stannite Cu$_{2}$CdSnSe$_{4}$, uniaxial [100] strain of -1%; vdW-DF; strain-induced change in total energy: 0.215 meV atom⁻¹; uniaxial normal stress (compression negative): -0.249 GPa
C$_{5}$H$_{4}$N$_{2}$O$_{3}$S$_{2}$ [P$\bar{1}$], biaxially strained by -3.6% in the (001) plane; rVV10; strain-induced change in total energy: 4.116 meV atom⁻¹; average in-plane normal stress (+ tensile, − compressive): -1.737 GPa
Zr2TiCo3Cu6 [Fmmm], +1.6% biaxial strain in the (001) plane, other dimensions held; PET-OMat-S (machine-learned potential); strain-induced change in total energy: 6.779 meV atom⁻¹; average in-plane normal stress (+ tensile, − compressive): 4.910 GPa
Pb$_{4}$SnS$_{3}$Se$_{2}$ [I4/mmm], uniaxial ε_[110] = +2%, ε$_{⊥}$ = 0; GGA-PBEsol; strain-induced change in total energy: 4.255 meV atom⁻¹; uniaxial normal stress (compression negative): 2.513 GPa
Fe$_{5}$Al$_{3}$ intermetallic [Cmmm], uniaxial [001] strain of +0.75%; BEEF-vdW (remark: doubtful); strain-induced change in total energy: 0.114 meV atom⁻¹; uniaxial normal stress (compression negative): -0.709 GPa
Ru$_{2}$NiAl intermetallic [Fm$\bar{3}$m], biaxially strained by -1% in the (001) plane; PET-OMat-S (machine-learned potential); strain-induced change in total energy: 1.121 meV atom⁻¹; average in-plane normal stress (+ tensile, − compressive): -1.377 GPa
GeSi4C2 [R3m], +1.5% biaxial strain in the (0001) plane, other dimensions held; PET-OMAD-S (machine-learned potential); strain-induced change in total energy: 5.019 meV atom⁻¹; average in-plane normal stress (+ tensile, − compressive): 3.605 GPa
Sc3SiS2 [Immm], +1% biaxial strain in the (001) plane; PET-OMat-S (machine-learned potential); strain-induced change in total energy: 2.082 meV atom⁻¹; average in-plane normal stress (+ tensile, − compressive): 1.750 GPa
CrPd3 [I4/mmm], -2.4% biaxial strain in the (001) plane, other dimensions held; rMS-RPBEl (remark: doubtful); strain-induced change in total energy: 20.09 meV atom⁻¹; average in-plane normal stress (+ tensile, − compressive): -9.774 GPa
alpha-quartz GeO$_{2}$ [P3$_{1}$21], uniaxial [0001] strain of -3%; AM05; strain-induced change in total energy: 3.703 meV atom⁻¹; uniaxial normal stress (compression negative): -2.903 GPa
Sn$_{6}$Ge$_{5}$Si [P3m1], biaxially strained by -2.4% in the (0001) plane; r²SCAN (remark: doubtful); strain-induced change in total energy: 12.71 meV atom⁻¹
zircon-type ScVO4 [I41/amd], -3% biaxial strain in the (110) plane; GGA-PBEsol; strain-induced change in total energy: 15.21 meV atom⁻¹; average in-plane normal stress (+ tensile, − compressive): -7.020 GPa
wurtzite-stannite Cu$_{2}$HgGeS$_{4}$, biaxially strained by +0.75% in the (010) plane; r²SCAN; strain-induced change in total energy: 0.847 meV atom⁻¹; average in-plane normal stress (+ tensile, − compressive): 0.969 GPa
Cd$_{4}$HgSe$_{2}$Te$_{3}$ [R3m], uniaxial ε_[11$\bar{2}$0] = +3.6%, ε$_{⊥}$ = 0; GGA-PBEsol; strain-induced change in total energy: 7.817 meV atom⁻¹; uniaxial normal stress (compression negative): 2.305 GPa
potassium tin arsenide K$_{2}$SnAs$_{2}$ [Ibam], uniaxial [010] strain of +0.8%; r²SCAN; strain-induced change in total energy: 0.157 meV atom⁻¹; uniaxial normal stress (compression negative): 0.207 GPa
C20H18 [C2], +3.6% biaxial strain in the (001) plane; PET-MAD-S 1.6+D3(BJ) (machine-learned potential); strain-induced change in total energy: 0.636 meV atom⁻¹; average in-plane normal stress (+ tensile, − compressive): 0.277 GPa
lead cadmium selenide Pb$_{3}$CdSe$_{4}$ [P4/mmm], biaxially strained by -1% in the (100) plane; GGA-PBEsol; strain-induced change in total energy: 1.697 meV atom⁻¹; average in-plane normal stress (+ tensile, − compressive): -0.974 GPa
lithium platinum hydride Li$_{2}$PtH$_{6}$ [Fm$\bar{3}$m], uniaxial [110] strain of -2%; LDA; strain-induced change in total energy: 0.825 meV atom⁻¹; uniaxial normal stress (compression negative): -1.548 GPa
vanadium chromium germanide V$_{6}$CrGe [Pm$\bar{3}$], uniaxial [001] strain of -2.4%; MACE-MPA-0 (machine-learned potential); strain-induced change in total energy: 5.212 meV atom⁻¹; uniaxial normal stress (compression negative): -5.446 GPa
CsNaCd2Sb2 [P-3m1], -1.5% uniaxial strain along [1-100]; r²SCAN; strain-induced change in total energy: 1.194 meV atom⁻¹; uniaxial normal stress (compression negative): -0.787 GPa
MnFe$_{2}$Co$_{2}$ intermetallic [Fmm2], +3.38% [010]/[001] shear strain; SevenNet-0 (machine-learned potential) (remark: doubtful: it relaxed to a cell whose proportions differ from the given one's by over 8%); strain-induced change in total energy: -12.38 meV atom⁻¹; shearing stress: 0.548 GPa
magnesium manganese oxide Mg$_{3}$MnO$_{4}$ [Pmmm], biaxially strained by -0.8% in the (010) plane; PET-OMat-S (machine-learned potential); strain-induced change in total energy: 1.090 meV atom⁻¹; average in-plane normal stress (+ tensile, − compressive): -2.223 GPa
Ba2TcSe4 [I4/mmm], +2.4% biaxial strain in the (100) plane; PET-OMAD-S (machine-learned potential); strain-induced change in total energy: 9.088 meV atom⁻¹; average in-plane normal stress (+ tensile, − compressive): 2.079 GPa
titanium platinum nickel silicide Ti$_{3}$Pt$_{2}$NiSi$_{3}$ [P3m1], uniaxial [11$\bar{2}$0] strain of -1%; GGA-PBEsol; strain-induced change in total energy: 1.073 meV atom⁻¹; uniaxial normal stress (compression negative): -2.059 GPa